Calculated properties

An O atom (bonded to 2 In and 2 Zn; 2.90 Å from the defect) at an O vacancy holding one H (charge -1; as H on metal; the missing O was bonded to 1 In and 3 Zn; nearest metals In at 1.5 Å, Zn at 1.8 Å, Zn at 1.9 Å, Zn at 2.2 Å and In at 3.3 Å) in non-crystalline In-Zn oxide of metal composition In:Zn = 1:3 was studied in r²SCAN (remark: such values missed their lab check; a learned potential made the glass; it may ionize in a larger cell; metals trap two of the electrons, and in HSE06 such forms are almost never as stable as charge +1), where its quadrupole coupling C_Q of ¹⁷O equals 1.61 MHz and its field-gradient asymmetry η equals 0.34.
Within ωB97X-D3(BJ), the protonolysis reaction PtClF(CO)2(g) + HF(g) → PtF2(CO)2(g) + HCl(g) is found to have a Pt-F distance (new bond in the first product) of 1.92 Å, a Pt-F Mayer bond order (new bond in the first product) of 0.69, a Hirshfeld charge on the Pt in the first product of 0.44 e, a H-Cl distance (new bond in the second product) of 1.28 Å and a H-Cl Mayer bond order (new bond in the second product) of 0.99.
H-terminated 4H-SiC(0001) (one H per top Si) with 6.1 H per nm² replaced by Br (0.98 nm² cell) was studied in r²SCAN+rVV10 (remark: from a provisional projection; on the hexagonally stacked one of this polytype's two terraces), where its mean Br-Si ICOHP (added Br bonded to 1 Si) equals -6.60 eV and its mean Br-Si bond order ICOBI (added Br bonded to 1 Si) equals 0.89.
Within DD-PBE0 on HSE06 geometries, Be on Ga's site next to Sn on Ga's site in beta-Ga2O3 (C2/m) (charge +1, spin 1/2, on the Ga site with 4 O at a mean 1.84 Å and the Ga site with 6 O at a mean 2.00 Å, about Cs symmetry, nucleus: Ga with 4 O at 1.83 to 1.88 Å, 4.39 Å from the atom with the most spin) (remark: the isotropic part lacks core polarization) is found to have an isotropic ⁶⁹Ga hyperfine coupling a of -2.44 MHz and an axial ⁶⁹Ga hyperfine coupling b (A∥ = a + 2b) of 0.20 MHz.
an isolated slab with 5 metal-atom layers built from bulk P42/nmc HfO2 in the (101) orientation (indexed on a 3.6 × 3.6 × 5.2 Å cell, with 5 H2O taken up on each face per 45 Å² cell) was studied in r²SCAN+rVV10 (remark: not checked against measurements; it may have no barrier to the lower form; only metastable), where its mean bond length of OH bound to 3 cations (at the surface) equals 2.29 Å and its mean Bader charge of OH bound to 3 cations (at the surface) equals -0.69 e.
Within r²SCAN on r²SCAN+rVV10 geometries, an O atom (in HO2; bonded to O, and to S of the surface) of reacted O3 (split into HO2 (with H from the slab, on S) and HOS (with SH from the slab, on Zn)) on zb-ZnS(110) with one H2S per outermost Zn, 1/3 dissociated into SH + H (coverage 0.82 per nm²) (remark: the surface is metastable, as it has a lower form; other products may be lower; less sure, as electrons probably drifted into a level that the hole pulls down) is found to have a Bader charge of O (with the core hole, counting its charge) of -0.39 e and an adsorbate's gain of Bader electrons with the core hole (which overstates the charge transfer) of 0.47.
Within r²SCAN, InGaZnO4 (R3m) with Sc on 11.1% of the In sites (1.4×10²¹ cm⁻³) (crystal with Ga and Zn in separate layers, periodic array of neutral dopants, at the undoped r2SCAN lattice, no spin-orbit coupling) (remark: not checked against measurements) is found to have a shift of the valence band edge on doping (aligned at the host's cores) of 0.001 eV, a spectral weight kept by the valence band edge of 99 %, a share of the valence band edge on Sc of 0.1 %, a shift of the conduction band edge on doping (aligned at the host's cores) of 0.128 eV, a spectral weight kept by the conduction band edge of 97 % and a share of the conduction band edge on Sc of 0.8 %.
Within r²SCAN, hydrogen interstitial (H_i) in a-In-Al-Zn-O with In:Al:Zn = 3:1:2 (mean over O sites bonded to 4 In) (remark: a learned potential made the glass; not checked against measurements) is found to have an energy relative to the average O site (charge +1) of -0.02 eV.
[Ru(C2H4NO2)3] in aqueous solution (octahedral, doublet, ligand bound by 3 amine N and 3 carboxyl O; ligand, in any protonation state: glycinate) was studied in B3LYP-D4/C-PCM with no outer waters, where its highest harmonic wavenumber equals 3535 cm-1.
Within r²SCAN+rVV10 on rescaled r²SCAN geometries, oxygen trapped by the carbon vacancy in Ti3SiC2 (P63/mmc) (remark: not checked against measurements; the lowest interstitial has a host atom off its site, which may take a high barrier to reach) is found to have a log10 of the vacancies per host atom needed to trap half of the O (100 °C) of -47.5, a log10 of the vacancies per host atom needed to trap half of the O (400 °C) of -26.3 and a log10 of the vacancies per host atom needed to trap half of the O (800 °C) of -16.4.
Within r²SCAN with a full core hole, an O atom (of a hydroxyl; neighbours Ga at 1.85 Å (which has 4 O), Ga at 1.88 Å (4 O); H at 1.028 Å; 1.03 Å from the defect) at interstitial H (charge +1; as a hydroxyl; nearest metals Ga at 2.4 Å, Ga at 2.5 Å, Ga at 2.5 Å, Zn at 2.6 Å and Zn at 2.7 Å) in non-crystalline Ga-Zn oxide of metal composition Ga:Zn = 1:1 (1 eV broadening, energy scale calibrated to ZnO's measured peak) (remark: not checked against measurements; a learned potential made the glass) is found to have a peak cross-section of the O K-edge absorption (1st of 2 peaks) of 1.09 Mb and a peak cross-section of the O K-edge absorption (2nd of 2 peaks) of 1.59 Mb.
Within RPBE at r²SCAN's lattice, O on As's site next to Sn on Ga's site in zinc-blende GaAs (F-43m) (charge 0, C3v symmetry) is found to have a mean distance from O to 3 Ga neighbours (for the defect's O, 64-site cell, one k-point) of 2.023 Å.
2H-phase MoTe2 (P63/mmc) with 2.08% I-for-Te substitution (dopant concentration 5.4×10²⁰ cm⁻³) (bulk layered crystal, periodic array of neutral dopants, at the undoped r2SCAN+rVV10 lattice, no spin-orbit coupling) was studied in LAK on r²SCAN+rVV10 geometries (remark: the same calculation in HSE06 missed its lab check), where its optical effective mass (undoped host with as many electrons in rigid bands) equals 0.604 m_e and its unscreened plasma energy (undoped host with as many electrons in rigid bands) equals 1.11 eV.
Within r²SCAN, one impact of a neutral 15 eV Ar atom on bare germanium (100) with p(2×2) dimer buckling (incident along the normal, aimed at a point 0.1 Å from the highest Ge atom, on a line that passes 0.10 Å from Ge at the top and 1.87 Å from Ge 1.6 Å below the top, slab at 0 K) (remark: not checked against measurements; the slab is thin for this impact; not converged with the k-mesh; one trajectory, not a mean) is found to have a lasting energy change (of the relaxed slab and whatever left it, at rest, over the untouched slab and the free projectile) of 5.32 eV.
Within r²SCAN+rVV10, layered hexagonal (held flat) AlN with Sr on 8.33% of the cation sites and Ti on 8.33% of the cation sites (stress-free, one quasi-random Al40Sr4Ti4N48 cell) (remark: not checked against measurements) is found to have a lattice constant a of 3.380 Å and a lattice constant c of 4.302 Å.
Within RPBE//rev-vdW-DF2, the reaction Ni(iPr-dad)2(g) + 12 HCOOH(g) → Ni(s) + 4 HCN(g) + 24 CO(g) + 26 H2(g) (iPr-dad: 1,4-diisopropyl-1,4-diazabutadiene) (remark: this method missed its lab check, putting depositions too far uphill) is found to have an electronic reaction energy of 32.91 eV, a reaction free energy with each gas at 1 bar (200 °C) of -1.36 eV, a reaction free energy with each gas at 1 bar (300 °C) of -7.07 eV and a reaction free energy with each gas at 1 bar (400 °C) of -12.82 eV.
Within LAK on r²SCAN geometries, crystalline BAs (F-43m) containing 6.25 Si_B impurities per hundred B sites (2.3×10²¹ cm⁻³) (periodic array of neutral dopants, at the undoped r2SCAN lattice, no spin-orbit coupling) (remark: not checked against measurements) is found to have a number of free electrons per dopant of 1.
Within DD-PBE0 on HSE06 geometries, Cd_Si in α-quartz SiO2 (charge -1, spin 1/2, about C1 symmetry, nucleus: Cd with 4 O at 2.03 to 2.40 Å, part of the defect, 2.4 Å from the atom with the most spin) is found to have a net spin on the atom (in its Voronoi cell) of -0.002 electrons.
an intermediate of the gas-phase oxidative addition Rh(EtCp) + SiH2Cl2 → RhH(SiHCl2)(EtCp) (triplet, with both the old and the new bonds) was studied in ωB97M-V//ωB97X-D3(BJ) (remark: not checked against measurements), where its enthalpy at 298 K relative to the separated reactants equals -123.6 kJ/mol.
Within HSE06 on r²SCAN geometries, an O atom (bonded to 3 In; to 4 In without the defect; 3.84 Å from the defect) at an O vacancy (charge +2; the missing O was bonded to 4 In; nearest metals In at 2.2 Å, In at 2.3 Å, In at 2.3 Å, In at 2.5 Å and In at 3.6 Å) in non-crystalline In-Ga oxide of metal composition In:Ga = 2:1 (remark: such values missed their lab check; a learned potential made the glass) is found to have a quadrupole coupling C_Q of ¹⁷O of -4.48 MHz.
A Ga atom (neighbours O at 1.82, 1.82, 1.82 and 1.91 Å; nearest metal Ga at 3.02 Å) in non-crystalline Ga-Zn oxide of metal composition Ga:Zn = 5:1 (defect-free, quenched sample 4) was studied in LAK ΔSCF on r²SCAN geometries (remark: not checked against measurements; a learned potential made the glass), where its core-level Ga 2p binding-energy shift (relative to its element's mean in the defect-free film) equals 0.08 eV.
Within r²SCAN, an O atom (bonded to 4 In and 1 Zn; to 3 In and 1 Zn without the defect; 3.93 Å from the defect) at interstitial H (charge -1; as a hydroxyl; nearest metals In at 2.6 Å, In at 2.8 Å, In at 2.8 Å, In at 2.8 Å and In at 3.2 Å) in non-crystalline In-Zn oxide of metal composition In:Zn = 2:1 (remark: such values missed their lab check; a learned potential made the glass; it may ionize in a larger cell; metals trap two of the electrons, and in HSE06 such forms are almost never as stable as charge +1; includes a lasting rearrangement of the glass) is found to have a quadrupole coupling C_Q of ¹⁷O of 2.08 MHz and a field-gradient asymmetry η of 0.73.
Within DD-RSH-CAM, I on Te's site in 2H-MoTe2 (P63/mmc) (remark: this method missed its lab check on levels) is found to have a zero phonon line (hole capture at charge 0) of 0.72 eV, a relaxation energy (hole capture at charge 0) of 0.17 eV, a mean phonon energy (hole capture at charge 0) of 21 meV, a lower bound on the Huang Rhys factor (hole capture at charge 0) of 8.1, a classical barrier to nonradiative capture (hole capture at charge 0) of 0.44 eV and an emission peak if radiative (hole capture at charge 0) of 0.55 eV.
Within r²SCAN, a Zn atom (bonded to 4 O; 3.00 Å from the defect) at an O vacancy with one H 2.3 Å away (charge -1; as H on metal; the missing O was bonded to 3 In and 1 Ga; the metals nearest to the vacant site are Ga at 1.8 Å, In at 2.1 Å, In at 2.3 Å, In at 2.7 Å and Zn at 3.0 Å) in In-Ga-Zn oxide (amorphous, 3:1:2 metal atomic ratio) (remark: not checked against measurements; a learned potential made the glass; the structure isn't a minimum in HSE06; it may ionize in a larger cell; metals trap two of the electrons, and in HSE06 such forms are almost never as stable as charge +1; without the cell's charged background, about 0.2 eV higher per unit of positive charge; with the core hole its sign may differ) is found to have an initial-state Zn 1s binding-energy shift (relative to its element's mean in the defect-free film) of 0.16 eV and an initial-state Zn 1s binding-energy shift (relative to the same atom without the defect) of 0.01 eV.